Formula & Symmetry & System & Method & Remark & Transition level above valence band (+3/+1) [eV] & Transition level below conduction band (+3/+1) [eV] & Transition level above valence band (+1/0) [eV] & Transition level below conduction band (+1/0) [eV] & Transition level above valence band (0/-1) [eV] & Transition level below conduction band (0/-1) [eV] \\
\hline
K2GeF6 & P-3m1 & S on F's site & r²SCAN with HSE06 band edges & further charges may be stable & 2.34 & 6.40 & 3.54 & 5.21 & 5.52 & 3.23 \\